First-principles data

AgAlCu2 (space group R3m) / r2SCAN / average DOS within approximately ±0.2 eV of the Fermi level: 0.260 states/eV per atom